the first transition state in the aqueous cleavage of the Si-H bond of SiH(NH2)2-H (a cluster model of hydrogen-rich nitride or polysilazane) by OH⁻, 3 further explicit waters, etchant at 1 mol/L, associative path; at this point: Si-O forms and H transfer; ωB97M-V/SMD//B3LYP-D4; Wiberg index of the scissile Si–H bond to the leaving group 0.85; IAO atomic charge at the Si centre 1.23 e; leaving H atom charge (IAO) -0.23 e; WBI of the forming Si–O bond 0.21
the second transition state in the aqueous oxidation of the Si-H bond of Si(SiH3)3-H (a cluster model of silicon) by HO2⁻, 1 further explicit water, etchant at 1 mol/L, multistep oxidation; at this point: H-O forms, Si-H breaks and O-O breaks; ωB97M-V/SMD//B3LYP-D4 (remark: probably too high, as this functional overestimates saddles with a long O-O bond); Wiberg index of the scissile Si–H bond to the leaving group 0.56; IAO atomic charge at the Si centre 0.42 e; leaving H atom charge (IAO) -0.10 e
the second transition state in the aqueous oxidation of the Si-H bond of Si(SiH3)F2-H (a cluster model of silicon) by H2O2 with HF, 3 further explicit waters, etchant at 1 mol/L, its parts already together, multistep oxidation; at this point: H-O forms, Si-H breaks, O-O breaks and H transfer; ωB97M-V/SMD//B3LYP-D4; Wiberg index of the scissile Si–H bond to the leaving group 0.62; IAO atomic charge at the Si centre 1.37 e; leaving H atom charge (IAO) -0.21 e
the first intermediate in the aqueous cleavage of the Si-H bond of Si(SiH3)(OH)2-H (a cluster model of silicon) by NH2O⁻, 3 further explicit waters, etchant at 1 mol/L, associative path; at this point: adduct; ωB97M-V/SMD//B3LYP-D4; Wiberg index of the scissile Si–H bond to the leaving group 0.83; IAO atomic charge at the Si centre 1.24 e; leaving H atom charge (IAO) -0.25 e
the second transition state in the aqueous oxidation of the Si-H bond of SiH(OH)2-H by HO2⁻, 3 further explicit waters, etchant at 1 mol/L, multistep oxidation; at this point: H-O forms, Si-H breaks, O-O breaks and H transfer; ωB97M-V/SMD//B3LYP-D4 (remark: probably too high, as this functional overestimates saddles with a long O-O bond); Wiberg index of the scissile Si–H bond to the leaving group 0.53; IAO atomic charge at the Si centre 1.46 e; leaving H atom charge (IAO) -0.20 e
first intermediate in the aqueous oxidation of the Si-H bond of SiH(NH2)2-H (a cluster model of hydrogen-rich nitride or polysilazane) by H2O2, 3 further explicit waters, etchant at 1 mol/L, multistep oxidation; at this point: adduct; ωB97M-V/SMD//B3LYP-D4; Wiberg index of the scissile Si–H bond to the leaving group 0.87; IAO atomic charge at the Si centre 1.25 e; leaving H atom charge (IAO) -0.20 e; Wiberg bond order (WBO) of the new silicon–oxygen bond 0.36
SiH2(NH2)-H (solvent: water), before reaction begins at the bond denoted by the dash; ωB97M-V/SMD//B3LYP-D4; Wiberg index of the scissile Si–H bond to the leaving group 0.93; IAO atomic charge at the Si centre 0.96 e; leaving H atom charge (IAO) -0.17 e; HOMO energy -9.718 eV; E_LUMO (possibly a diffuse state) 1.285 eV
the first transition state in the aqueous cleavage of the Si-H bond of Si(SiH3)F2-H (a cluster model of silicon) by NH2O⁻, 3 further explicit waters, etchant at 1 mol/L, associative path; at this point: Si-O forms and H transfer; ωB97M-V/SMD//B3LYP-D4; Wiberg index of the scissile Si–H bond to the leaving group 0.85; IAO atomic charge at the Si centre 1.32 e; leaving H atom charge (IAO) -0.21 e; WBI of the forming Si–O bond 0.10